Computed values

## lonsdaleite (carbon) in P6_3/mmc, no. 194
PW91 results
wavenumber of the lowest-lying optical phonon at the Brillouin zone centre (negative if imaginary): 528.1 cm⁻¹

## trigonal Sn3Co5Au4 in P3m1, no. 156
SevenNet-l3i5 (machine-learned potential) results
wavenumber of the lowest-lying optical phonon at the Brillouin zone centre (negative if imaginary): 14.86 cm⁻¹

## monoclinic titanium dioxide in P2_1/c, no. 14, at the lattice parameters of HfO2
PBEsol results
remark: doubtful: a control may not isolate what it is meant to, or may not be quite as described
wavenumber of the lowest-lying optical phonon at the Brillouin zone centre (negative if imaginary): 17.67 cm⁻¹

## LaYAl2O6 in R32
MACE-MPA-0+D3(BJ) (machine-learned potential) results
wavenumber of the lowest-lying optical phonon at the Brillouin zone centre (negative if imaginary): -69.09 cm⁻¹

## monoclinic ordered In0.375Al0.625N in Pm, no. 6, at the lattice parameters of Ga3Al5N8
PBEsol results
wavenumber of the lowest-lying optical phonon at the Brillouin zone centre (negative if imaginary): 64.46 cm⁻¹
average high-frequency dielectric constant: 5.332
long-wavelength index of refraction (isotropic average): 2.309

## tetragonal thorium oxysulfide in P4/nmm, no. 129
PBEsol results
wavenumber of the lowest-lying optical phonon at the Brillouin zone centre (negative if imaginary): 94.57 cm⁻¹

## InLiCl4, 2D sheet
SevenNet-l3i5 (machine-learned potential) results
wavenumber of the lowest-lying optical phonon at the Brillouin zone centre (negative if imaginary): 87.46 cm⁻¹

## In2SeS in P-6m2, +3% biaxial strain in the (0001) plane, other dimensions held
PET-MAD-S 1.6+D3(BJ) (machine-learned potential) results
wavenumber of the lowest-lying optical phonon at the Brillouin zone centre (negative if imaginary): 18.67 cm⁻¹

## ReO3-type tungsten trioxide, +1.2% strain applied along the [111] axis
MACE-MPA-0 (machine-learned potential) results
wavenumber of the lowest-lying optical phonon at the Brillouin zone centre (negative if imaginary): -116.7 cm⁻¹

## SrMgF4 in P4/mmm
PBEsol results
wavenumber of the lowest-lying optical phonon at the Brillouin zone centre (negative if imaginary): 43.14 cm⁻¹

## MoWO6 in P4/mmm, +0.5% biaxial strain in the (001) plane
PET-OMat-S (machine-learned potential) results
wavenumber of the lowest-lying optical phonon at the Brillouin zone centre (negative if imaginary): -258.0 cm⁻¹

## cubic Zn2PtTi in Fm-3m, no. 225
PBE results
wavenumber of the lowest-lying optical phonon at the Brillouin zone centre (negative if imaginary): 109.3 cm⁻¹